{"compound": "monoclinic NpLaRb2Te4", "space_group": "P2/m", "method": "r²SCAN+rVV10", "formation energy [eV atom⁻¹]": -1.59}
{"compound": "tetragonal AgLi2KI4", "space_group": "I-42m", "method": "r²SCAN+rVV10", "formation energy [eV atom⁻¹]": -1.12}